TASK run on La3Ru (Pnma), substitutional iron impurity at the ruthenium site (Fe_Ru), on 1 of 8 sublattice sites finished: density of states within about 0.4 eV of the Fermi level = 0.904 states/eV per atom
DFT-HSE06 run on Ba4LaSn3O12 (Im-3m), neutral interstitial argon atom (Ar_i), 40-atom host supercell finished: density of states within about 0.4 eV of the Fermi level = 0.457 states/eV per atom
DFT-HSE06 run on MnRuFeAl (R3m) finished: density of states within about 0.4 eV of the Fermi level = 0.412 states/eV per atom, spin polarisation near the Fermi level = -19.72 %, largest spin moment on one atom = 3.881 μB
r2SCAN+SOC run on TiTaCu (P4/nmm), neutral titanium-site vacancy (V_Ti), 24-atom host supercell finished: density of states within about 0.4 eV of the Fermi level = 0.908 states/eV per atom
SG4 run on Sr3Hg2SnGe (C2/c) finished: density of states within about 0.4 eV of the Fermi level = 0.590 states/eV per atom
HSEsol run on Ca2Pt3ZnSi4 (P-4m2) finished: density of states within about 0.4 eV of the Fermi level = 0.311 states/eV per atom
WC run on Au3Ag (Pmm2), neutral Au-on-Ag antisite, 32-atom cell finished: density of states within about 0.4 eV of the Fermi level = 0.273 states/eV per atom
revTPSS run on Zr6FeAl2 (P-62m) finished: density of states within about 0.4 eV of the Fermi level = 1.079 states/eV per atom
DFT-HSE06 run on ZrPdNiSn (F-43m), neutral Ni-on-Sn antisite, 32-atom cell finished: density of states within about 0.4 eV of the Fermi level = 0.373 states/eV per atom
DFT-HSE06 run on Pd4Zn2GaSn (P4/mmm), neutral gallium on the zinc site (Ga_Zn) (14-fold site), 32-atom host supercell (remark: doubtful: the average over energy may be far from the value at the Fermi level itself, and can even change the other way) finished: density of states within about 0.4 eV of the Fermi level = 0.287 states/eV per atom
rVV10 run on Sn2S3Te (P1), neutral tellurium-site vacancy (V_Te) (site 2 of 2), 24-atom host supercell finished: density of states within about 0.4 eV of the Fermi level = 0.231 states/eV per atom
DFT-PBEsol run on In3Al2P5 (C2/m), substitutional silicon impurity at the aluminum site (Si_Al), on 1 of 6 sublattice sites finished: density of states within about 0.4 eV of the Fermi level = 0.409 states/eV per atom